compound  theory  remark  std. dev. over sites of the occupied defect KS level, charge -1 [eV]
an O vacancy holding one H in amorphous Ga-Sn oxide (Ga:Sn = 1:1)  r2SCAN  a learned potential made the glass; not checked against measurements; leaves out levels buried in the valence band; some of its traps are shallow in r2SCAN, and may ionise in a larger cell  0.30